With r2SCAN+rVV10, we obtain for PbSbSe2F in P4/nmm a ΔE_hull of 6 meV/atom, an atomisation energy per atom of 3.49 eV atom⁻¹, a calculated density of 7.08 g/cm^3 and a ΔHf (incl. SOC) of -0.984 eV atom⁻¹.

With HSE06, we obtain for Tl3ErBi2S6 (thallium erbium bismuth sulfide) in C2/m (remark: 4f levels left out) a calculated direct gap Eg^dir of 1.93 eV.

With r2SCAN + spin-orbit coupling, we obtain for Cu3TeS3F in R3m a spin-orbit-induced spin splitting in the valence band of 0.00 meV, a spin-splitting coefficient αVB of 0.11 eV Å, a conduction-electron spin splitting of 4 meV and a conduction-band spin-splitting constant α of 0.34 eV Å.

Calculations on intermetallic U2Co2Al in P4/mbm with r2SCAN yield a magnitude of e²qQ/h at the Al site of 5.97 MHz and a highest-frequency Al NQR line of 1.79 MHz.

With r2SCAN, we obtain for NiZn2 in Cmcm an unscreened Drude ħω_p of 6.38 eV, a minimum unscreened ħω_p over polarizations of 5.00 eV, a lowest plasmon frequency of 13.06 eV, a plasmonic quality factor −ε1/ε2 at 633 nm of 0.42, a solar absorptance at zero transmittance of 35 % and a luminous transmittance T_lum for a 10 nm thin film of 29 %.

With r2SCAN, we obtain for ScNi4Si (scandium nickel silicide) in Cmmm a 3d orbital population per Sc atom (occupied states) of 1.8, an occupied Sc 3d band center relative to the Fermi level of -2.47 eV, a 3d orbital population per Ni atom (occupied states) of 8.9, an occupied Ni 3d band center relative to the Fermi level of -2.16 eV, a 3p orbital population per Si atom (occupied states) of 3.2 and an occupied Si 3p band center relative to the Fermi level of -4.61 eV.

Calculations on Mo2Nb4C3As3 in C2/c with r2SCAN yield a ⟨V_Bader⟩(Nb) of 12.4 Å3, a ⟨V_Bader⟩(Mo) of 13.0 Å3, a ⟨V_Bader⟩(C) of 11.2 Å3 and a ⟨V_Bader⟩(As) of 19.7 Å3.

Calculations on BaYFe4O7 (barium yttrium iron oxide) in C2 with r2SCAN+U shifted to the HSE06 gap yield a refractive index (589 nm, nearly ⊥ bc plane) of 2.17, a refractive index at 589 nm for light polarized along b of 2.17 and a refractive index n for 589 nm light polarised at 6° to the c axis of 3.85.